Computed values

Calculations on an isolated system of one neutral boron atom and one neutral argon atom (head-on approach along the lowest potential curve found, at the stated c.m. energy) with scalar-relativistic CCSD(T) (remark: not checked against measurements) yield a minimum internuclear distance at a collision energy of 1000 eV of 0.2955 Å and a minimum internuclear distance at a collision energy of 3000 eV of 0.1671 Å.

With r2SCAN meta-GGA, we obtain for the 15 non-hydroxyl O atoms (those within 4 Å of the defect) at interstitial H (charge -1; as a hydroxyl; nearest metals In at 2.6 Å, Zn at 2.6 Å, Ga at 3.0 Å, Ga at 3.0 Å and Ga at 3.1 Å) in low-density a-InGaZnO4 model with ρ = 5.24 g·cm⁻³ (remark: not checked against measurements; a learned potential made the glass; metals trap two of the electrons, and in HSE06 such forms are almost never as stable as charge +1; without the cell's charged background, about 0.2 eV higher per unit of positive charge) an average initial-state O 1s BE shift vs. the same atoms in the defect-free cell of -0.01 eV.